First-principles data

Crystal & Space group & Functional & Average nearest-neighbor distance for oxygen atoms [Å] & Average nearest-neighbor distance for sulfur atoms [Å] \\
\hline
monoclinic Ca$_{4}$Cu$_{2}$O$_{5}$S & #12 & r2SCAN meta-GGA & 1.927 & 2.330 \\